{"compound": "CuIn2O4", "space_group": "No. 141", "system": "In-site Zn (Zn_In), 1-in-8 replacement", "method": "DFT (PBEsol)", "density of states within about 0.4 eV of the Fermi energy [states/eV per atom]": 0.548, "spin polarization ratio near the Fermi energy [%]": -63.29, "net spin magnetic moment per cell [μ_B]": 5, "largest single-site spin moment (m_max) [μ_B]": 0.660}
{"compound": "MoGeSi", "space_group": "I4mm", "system": "neutral Mo vacancy, 27-atom cell", "method": "AM05", "density of states within about 0.4 eV of the Fermi energy [states/eV per atom]": 0.167}